Simulation summary

CCHC on N/Rh(111) at an N precoverage of 4.0 atoms/nm², 1.01 nm² of surface per periodic cell / optB88-vdW//rev-vdW-DF2 (remark: the same calculation in rev-vdW-DF2 missed its lab check on clean surfaces) / reaction energy of formation from gaseous CH4 and gaseous H2: 4.50 eV / adsorption energy relative to that on the clean surface (positive = destabilized): 0.50 eV